First-principles data

Crystal  Symmetry  System  Method  Remark  Result
HfF4(100)  -  reaction Hf* + F* + CH3COOH(g) → Hf(CH3COO)* + HF(g) at a top Hf atom (originally bonded to 6 F), 1.52 nm² cell  r2SCAN+rVV10  not checked against measurements  reaction energy of the ligand's uptake -0.82 eV
diamond-cubic Ge  Fd-3m  N on Ge's site next to Si on Ge's site, at the measured lattice, charge -1, atom: N with 1 Si at 1.77 Å and 2 Ge at 1.97 to 1.98 Å, part of the defect  HSE06 ΔSCF on r2SCAN geometries  such values missed their lab check; one k-point can split like atoms by about 0.3 eV  core-level N 1s binding-energy shift (relative to N on Ge's site at charge -1) 0.15 eV
bcc Mo Σ3(111)[1-10] symmetric tilt grain boundary with interstitial O  -  uniaxial tensile strain along the GB normal at 0 K with fixed transverse dimensions, one oxygen atom per 0.17 nm² of GB, bicrystal of 30 sites, 4.5 Å wide at its narrowest, 14 Å between GBs, strain measured from the undoped bicrystal's length  DFT-r2SCAN  -  distance between the Mo-O neighbours that the load stretches most (at the highest stress) 2.95 Å; radius of the largest void, to the nearest nucleus (at the highest stress) 2.1 Å; largest lateral slip between neighbouring atoms (at the highest stress) 0.5 Å
an adlayer of AlF on Rh(211)  -  1.07 nm² cell  RPBE//rev-vdW-DF2  not checked against measurements; lies above a mixture of thinner and denser layers in rev-vdW-DF2  mean adsorption energy per adsorbate (negative if bound) (3.7 per nm²) -3.33 eV; mean adsorption energy per adsorbate (negative if bound) (6.6 per nm²) -3.36 eV; mean adsorption energy per adsorbate (negative if bound) (7.5 per nm²) -3.29 eV; mean adsorption energy per adsorbate (negative if bound) (9.4 per nm²) -3.26 eV; mean adsorption energy per adsorbate (negative if bound) (12.2 per nm²) -3.10 eV; mean adsorption energy per adsorbate (negative if bound) (13.1 per nm²) -3.02 eV
amorphous In-Ga-Zn oxide (In:Ga:Zn = 1:1:2)  -  Zn atom (bonded to 4 O; 3.58 Å from the defect) at an O vacancy (charge +2; the missing O was bonded to 1 In, 1 Ga and 2 Zn; nearest metals Zn at 1.7 Å, In at 2.3 Å, Ga at 2.5 Å, Zn at 3.1 Å and Zn at 3.3 Å)  DFT-r2SCAN  not checked against measurements; a learned potential made the glass; includes a lasting rearrangement of the glass; without the cell's charged background, about 0.2 eV higher per unit of positive charge; with the core hole its sign may differ  initial-state Zn 1s binding-energy shift (relative to its element's mean in the defect-free film) 0.40 eV; initial-state Zn 1s binding-energy shift (relative to the same atom without the defect) 0.24 eV
otherwise H-saturated Si(110) surface  -  band of the Si-H stretch of SiH3 bonded to Si (one mode per cell) at the reacting site after the step SiH3Cl(g) → SiH3* + Cl* (at two bonded surface atoms (bare Si and bare Si)), A_cell = 1.3 nm²  DFT-PBEsol  the product may have lower forms  harmonic wavenumber 2168 cm-1
TiCl₄* on γ-TiAl(110) with Al termination  -  -  rev-vdW-DF2  this method missed its lab check on binding energies  harmonic free energy of adsorption at 10 Pa (200 °C) -1.10 eV; harmonic free energy of adsorption at 10 Pa (300 °C) -0.83 eV; harmonic free energy of adsorption at 10 Pa (400 °C) -0.56 eV
amorphous InGaZnO4 of low density (5.24 g/cm³)  -  In atom (bonded to 6 O; 3.48 Å from the defect) at an O vacancy holding one H (charge +1; as H on metal; the missing O was bonded to 2 In and 1 Ga; nearest metals In at 2.0 Å, Ga at 2.0 Å, In at 2.1 Å, Ga at 3.0 Å and In at 3.5 Å)  LAK on r2SCAN geometries  such values missed their lab check, which had only other elements; a learned potential made the glass  quadrupole coupling C_Q of ¹¹⁵In 156 MHz
reaction Sn(OH)(g) + e⁻ → Sn⁻(g) + OH(g)  -  -  CCSD(T)//ωB97X-D3(BJ)  not checked against measurements  thermochemical threshold energy at 0 K 2.48 eV
overall reaction PtF₆(g) + (5/6) Si₃H₈(g) = PtSi(s) + (3/2) SiF₄(g) + (10/3) H₂(g)  -  -  RPBE//rev-vdW-DF2  this method missed its lab check, putting depositions too far uphill  electronic reaction energy -16.98 eV; reaction free energy with each gas at 1 bar (200 °C) -18.42 eV; reaction free energy with each gas at 1 bar (300 °C) -18.69 eV; reaction free energy with each gas at 1 bar (400 °C) -18.97 eV
Na_W defect in a free-standing 2H-WSe₂ monolayer  -  -  dielectric-dependent range-separated hybrid r2SCAN  such values missed their lab check  transition level above valence band (+1/0) 0.43 eV; transition level below conduction band (+1/0) 2.15 eV; transition level relative to the vacuum level (+1/0) -5.34 eV; transition level above valence band (0/-1) 1.27 eV; transition level below conduction band (0/-1) 1.31 eV; transition level relative to the vacuum level (0/-1) -4.50 eV
reaction [Si(C₄H₄O₆)(OH)₃]⁻(aq) ⇌ [Si(C₄H₃O₆)(OH)₃]²⁻(aq) + H⁺(aq)  -  ligand, in any protonation state: L-tartrate  ωB97M-V/SMD//B3LYP-D4 with 12 explicit outer waters  this method missed its lab check; the method's mean absolute error on like measurements is 1.6 log units  pKa at 25 °C -0.2; standard Gibbs energy of reaction at 25 °C -0.9 kJ/mol
subsurface interstitial N under the Al(111) surface  -  2.0 N atoms/nm², most stable site up to 2.15 Å deep  rev-vdW-DF2  -  height of N above the clean surface's top atoms -1.67 Å; distance from N to the nearest Al 1.89 Å; Bader charge of N -2.38 e
a-Si₃N₄ slab terminated by NH₂ (4.3 nm⁻²) and NH (4.3 nm⁻²)  -  reaction N-H* + MoO2Cl2 → N-MoO2Cl* + HCl at a full inhibitor layer of benzoic acid (bound by PhCOOH + NH2* → C7H5O2* + NH3; 4.3 per nm²), less one molecule per cell,, slab cell with a surface area of 1.16 nm²  r2SCAN+rVV10  not checked against measurements; an unconfirmed saddle; its edge-sharing tetrahedra may be unusually reactive; one patch of a glass that a learned potential made; the slab has a lower form  transition-state energy (relative to the separated reactants) 0.52 eV; activation barrier (from the adsorbed state) 1.15 eV
a Si dangling bond (backed by two O and one Si) near the interface of SiO2 on Si0.75Ge0.25(110) strained to Si  -  1.4 Å into the amorphous SiO2 from interface 1, total charge 0, reaction: Si• + H2O → Si-OH + H  r2SCAN+rVV10  one path at one site in one model; the released atom ends up bonded, not free; an end point may not be fully relaxed; more than one step, with one saddle converged; not checked against measurements  energy of the transition state relative to the neutral dangling bond alone and H2O in the gas -0.10 eV
gas-phase ion-pair formation e⁻ + TeH(NMe2) → TeH⁻ + NMe2⁺ + e⁻  -  -  B2GP-PLYP-D3(BJ)//ωB97X-D3(BJ)  not checked against measurements; a ground state's spin is unsure; the ion is taken intact, though it has a lower isomer  thermochemical threshold energy at 0 K 8.54 eV
monoclinic ZrO₂(001) ALD starting surface with 7.5 bridging hydroxyls (OH) per nm²  -  reaction O-H* + Hf(NMe2)4 → O-Hf(NMe2)3* + HNMe2 (first ligand exchange), lateral cell area of 1.07 nm²  RPBE//r2SCAN+rVV10  r2SCAN+rVV10 missed its lab check on barriers; no saddle was found; the barrier from the intact adsorbed state is unknown  overall barrier (largest rise from any state to a later one, desorption included) 0.50 eV
MeNCH2 adsorbed on bare Cu(111)  -  adsorbed as the whole molecule, 1.14 per square nanometre  r2SCAN+rVV10  -  deformation energy of the surface 0.10 eV; deformation energy of the adsorbate 0.01 eV; interaction energy of the deformed adsorbate and surface -1.07 eV; nonlocal dispersion term of the adsorption energy -0.29 eV
organosilicate glass (SiCOH) with CH2 as a quarter of its bridges (modelled as Si32C16O48H32)  -  reaction Si-O + H2 → Si-H + H-O of one molecule with one Si-O bond, at one 1.63 Å bond picked for a low transition state, with the attacked Si bonded to 3 O and 1 C, and the leaving O to 2 Si at an angle of 127° to the bond  PBE0-D3(BJ) on r2SCAN+rVV10 geometries  the glass is a bond-switching model  theoretical gap of the cell at Γ (before the molecule comes) 7.17 eV; theoretical gap of the cell at Γ (with the molecule beside it, before it reacts) 7.21 eV; theoretical gap of the cell at Γ (in the product) 7.23 eV
O-modified H:Si₀.₅Ge₀.₅(100)-(2×1) (6.5 O adsorbed per nm², initially one H per dimer atom)  -  reaction H2O(g) → O(surface) + H2(g), A = 1.23 nm² per surface cell  RPBE//r2SCAN+rVV10  r2SCAN+rVV10 missed its lab check on metals; a rebuilt layer, which a real surface needn't reach; one random arrangement of the alloy  mean reaction energy (from zero up to this coverage) -0.81 eV
gas-phase abstraction Ir(EtCp)(chd) + CH3 → Ir(cyclo[C(CHCH3)CHCHCHCH])(chd) + CH4  -  chd: 1,3-cyclohexadiene  transition-state theory with Eckart tunneling on PW6B95-D3(BJ)//ωB97X-D3(BJ)  not checked against measurements  log10 of the rate constant in cm³ molecule⁻¹ s⁻¹ (100 °C, high-pressure limit) -16.6; log10 of the rate constant in cm³ molecule⁻¹ s⁻¹ (200 °C, high-pressure limit) -16.0; log10 of the rate constant in cm³ molecule⁻¹ s⁻¹ (300 °C, high-pressure limit) -15.6; log10 of the rate constant in cm³ molecule⁻¹ s⁻¹ (400 °C, high-pressure limit) -15.2
4H-silicon carbide  -  Ba_Si, substitutional site 2a, coordination number 4 with C ligands, mean bond length at the site 1.88 Å  r2SCAN with HSE06 band edges  the host's gap may be too narrow  transition level above valence band (-1/-2) 2.08 eV; transition level below conduction band (-1/-2) 1.06 eV
wurtzite GaN  P63mc  P on N's site next to interstitial H, charge -1, Cs symmetry, local vibrational mode: the 3rd highest of 3  RPBE at r2SCAN's lattice  -  harmonic wavenumber 1183 cm-1
Al(CH₃)₃* + RhCl₃* -> Al(CH₃)₃Cl* + RhCl₂* on Al/Rh-terminated RhAl (110)  -  -  harmonic transition-state theory on r2SCAN+rVV10//rev-vdW-DF2  the same calculation in rev-vdW-DF2 missed its lab check on barriers; a pose with a barely broken bond is lower; close to its periodic image, so may depend on the cell's size; further bonds break past the saddle  log10 of the backward rate constant in s⁻¹ (300 °C, per site at unit coverages) 7.1